First-principles data

Y2Cr2S5 (Pbam) | r²SCAN+rVV10 (remark: the magnetic order is undecided) | magnetization M: 0.0 μ_B/atom
Fe$_{12}$RbSi$_{16}$O$_{48}$ (C2, No. 5) | r²SCAN+U+rVV10 | magnetization M: 0.0 μ_B/atom
Ni$_3$Ac$_2$O$_9$ (I23, No. 197) | HSE06 | magnetization M: 0.0 μ_B/atom
Sc3In3N2O2F20 (P1) | r2SCAN | magnetization M: 0.0 μ_B/atom
RbCuMnSe2 (I-4m2) | r2SCAN | magnetization M: 0.0 μ_B/atom
PbHgPd$_2$ (Fm$\bar{3}$m, No. 225) | r²SCAN+rVV10 | magnetization M: 0.0 μ_B/atom
AgNOF$_4$ (I4/m, No. 87) | r2SCAN | magnetization M: 0.0 μ_B/atom
FeIn2Se4 (I-4) | r²SCAN+rVV10 | magnetization M: 0.0 μ_B/atom
Ta$_6$Ti$_8$N$_{11}$ (R$\bar{3}$m, No. 166) | r2SCAN | magnetization M: 0.0 μ_B/atom
NiV$_3$ (Pm$\bar{3}$n, No. 223) | r2SCAN | magnetization M: 0.0 μ_B/atom
TiGe$_3$N$_5$ (R$\bar{3}$m, No. 166) | r2SCAN | magnetization M: 0.0 μ_B/atom
WIr$_2$O$_6$ (P4$_2$/mnm, No. 136) | HSE06 | magnetization M: 0.0 μ_B/atom
LiK$_2$CsGe$_2$Si$_2$ (Pnma, No. 62) | r2SCAN | magnetization M: 0.0 μ_B/atom
Al$_2$BeGe$_2$As$_4$ (P2$_1$/c, No. 14) | r²SCAN+rVV10 | magnetization M: 0.0 μ_B/atom
BaSn2 (P-3m1) | PBEsol | magnetization M: 0.0 μ_B/atom
CuZr$_2$Si (Pmmn, No. 59) | r2SCAN (remark: the magnetic order is undecided) | magnetization M: 0.0 μ_B/atom
GaInMn$_6$Zr$_2$Hf$_2$ (P2, No. 3) | r2SCAN | magnetization M: 0.0 μ_B/atom
Fe$_3$ZrSc$_2$Ge$_3$ (Pnma, No. 62) | r2SCAN (remark: the magnetic order is undecided) | magnetization M: 0.8 μ_B/atom
CaI2 (P42/mnm) | r2SCAN | magnetization M: 0.0 μ_B/atom
Cr$_2$CoCuTe$_6$ (P$\bar{6}$2m, No. 189) | r²SCAN+rVV10 | magnetization M: 0.0 μ_B/atom
beta-B$_2$O$_3$ | r²SCAN+rVV10 | magnetization M: 0.0 μ_B/atom
BiTlRbF$_6$ (P2$_1$/c, No. 14) | r2SCAN | magnetization M: 0.0 μ_B/atom
Si$_3$N$_4$ (Pnma, No. 62) | r2SCAN | magnetization M: 0.0 μ_B/atom
Ga$_3$Cu$_5$Cr$_2$ (P4/nmm, No. 129) | r2SCAN | magnetization M: 0.0 μ_B/atom